DFT results

Tl2SeO3 in C2, monoclinic; HSE06 hybrid DFT; calculated E_gap: 3.95 eV
RaSiO3 in Cmc21; HSE06 hybrid DFT; calculated E_gap: 5.45 eV
LiScIn2F6 in Fm-3m, cubic; HSE06 hybrid DFT; calculated E_gap: 3.91 eV
NaMg2Pd2Pt in P4/mmm, tetragonal; r2SCAN meta-GGA; calculated E_gap: 0.00 eV
Zr2OsPtSb2 in P-4m2, tetragonal; HSE06 hybrid DFT; calculated E_gap: 1.40 eV
Cu4HfS4 in I-42m, tetragonal; HSE06 hybrid DFT; calculated E_gap: 2.91 eV
CsBrF2 in P4/mmm, tetragonal; HSE06 hybrid DFT; calculated E_gap: 4.05 eV
PtAu in P4/nmm, tetragonal; r2SCAN meta-GGA; calculated E_gap: 0.00 eV; vs expt.: Au0.5Pt0.5 (alloy): band gap 0 eV (metallic, no gap)
CaHCl in P6_3/mmc, hexagonal; HSE06 hybrid DFT; calculated E_gap: 4.90 eV
PbLaO2Br in Cmcm, orthorhombic; HSE06 hybrid DFT; calculated E_gap: 3.86 eV
Sr2SnB6S12 in Cc, monoclinic; HSE06 hybrid DFT; calculated E_gap: 2.71 eV
KCu2TaS4 in Ama2, orthorhombic; HSE06 hybrid DFT; calculated E_gap: 3.00 eV